Compound  Space group  Functional  Theoretical gap between occupied and unoccupied bands at the sampled k-points (may overestimate the band gap, reported as 0 below 0.1 eV) [eV]
NaAgCr3O7  Fmmm  PBE+U  0.00
RhFeC  Pnma, no. 62  PBE  0.00
TiMnKO4  Pmc21, no. 26  r2SCAN  1.12
Na3CoNiO4  Cmcm  PBE+U  1.88